one Se atom on free-standing pristine monolayer 1H-MoS2, where it lands by r2SCAN+rVV10 -> distance d from the membrane midplane 3.61 angstrom, q_Bader(Se) -0.05 e, magnetic moment on Se within the projector augmented-wave sphere 0.00 Bohr magnetons, nearest-neighbor distance from guest Se to sheet S 2.08 angstrom, largest sheet-atom displacement 0.04 angstrom, total spin moment Ms 0.00 Bohr magnetons